{"compound": "Ge2SeTe", "system": "2D sheet, uniaxial ΔL/L_0 = -1% along the in-plane direction orthogonal to a shortest lattice vector", "method": "LDA+SOC", "electron affinity (EA) [eV]": 3.9}
{"compound": "AlLiI4", "system": "2D sheet", "method": "DFT (LDA)", "electron affinity (EA) [eV]": 4.5}
{"compound": "La2MnSe2Te2", "system": "2D sheet", "method": "DFT (r2SCAN)", "electron affinity (EA) [eV]": 4.8}
{"compound": "GeSnS2Se2", "system": "2D sheet", "method": "DFT (r2SCAN)", "electron affinity (EA) [eV]": 5.5}
{"compound": "BN", "system": "2D sheet", "method": "rSCAN", "electron affinity (EA) [eV]": 0.9}
{"compound": "ZrHfO4", "system": "2D sheet, uniaxial ΔL/L_0 = +1% along the in-plane direction orthogonal to a shortest lattice vector", "method": "HSE06@PBE", "electron affinity (EA) [eV]": 2.5}
{"compound": "FeInO2Cl2", "system": "sheet", "method": "DFT-PBE", "remark": "doubtful", "electron affinity (EA) [eV]": 6.7}
{"compound": "Sb2Se2Te", "system": "2D sheet, uniaxial ΔL/L_0 = +1.5% along the in-plane direction orthogonal to a shortest lattice vector", "method": "HSE06@PBE", "electron affinity (EA) [eV]": 4.6}
{"compound": "Sc2SeTe2", "system": "2D sheet, uniaxial ΔL/L_0 = +1% along the in-plane direction orthogonal to a shortest lattice vector", "method": "DFT (r2SCAN)", "electron affinity (EA) [eV]": 4.7}
{"compound": "Sb4Se3S3", "system": "2D sheet", "method": "DFT-PBEsol", "remark": "doubtful", "electron affinity (EA) [eV]": 3.9}
{"compound": "BiSbTe3", "system": "2D sheet, biaxially strained in plane by +4.5%", "method": "hybrid DFT (HSE06)", "remark": "doubtful", "electron affinity (EA) [eV]": 5.0}
{"compound": "BiSbSeTe2", "system": "2D sheet, uniaxial ΔL/L_0 = +4.5% along the in-plane direction orthogonal to a shortest lattice vector", "method": "PW91", "electron affinity (EA) [eV]": 4.7}